Calculated properties

crystal, method, result
"NV⁻ in diamond at (−0.5, −0.5, −0.5)% strain", VASP (PBE), D 3041 MHz; ZFS parameter E 0.496 MHz; anisotropic hyperfine constant b of ¹³C at C1 26.6 MHz
"negatively charged NV center in cubic SiC strained by (+2%, −2%, 0%)", VASP (PBE), D 1682 MHz; ZFS parameter E 86.5 MHz